Crystal, Case, Theory, Remark, Aluminum 2p3/2 core-electron binding energy shift (ΔCEBE) from the same level in the substrate [eV]
OH-terminated amorphous Al2O3 (7.2 OH nm⁻²), "surface Al atom (bonded to 5 O, and to N of the adsorbate; 1.9 Å below the adsorbate-free surface's top heavy atom) beside reacted Al(NMe2)3 (turned into C6H19AlN3 (with H from the slab, on Al and O)), 0.90 nm⁻² coverage", PBEsol ΔSCF on r2SCAN+rVV10 geometries, "its lab check passed, but had no case like this; one small patch, and a learned potential made the glass; the surface is metastable, as it has a lower form; other products may be lower", 0.38